## Cl8KTl2W (space group P2/m)
r²SCAN+U+rVV10 results
sizes of spin moments (with spin-orbit coupling, W): 0.69 μB

## K5WO6 (space group C2/m)
r2SCAN results
sizes of spin moments (with spin-orbit coupling, O): 0.16 μB
net spin moment (with spin-orbit coupling): 1.00 μB per formula unit

## CaK4O12Pu3 (space group Im-3m)
r2SCAN results
sizes of spin moments (with spin-orbit coupling, Pu): 1.79 μB
net spin moment (with spin-orbit coupling): 5.65 μB per formula unit

## At6CeCs2Li (space group Fm-3m)
r²SCAN+rVV10 results
sizes of spin moments (with spin-orbit coupling, Ce): 1.05 μB
net spin moment (with spin-orbit coupling): 1.01 μB per formula unit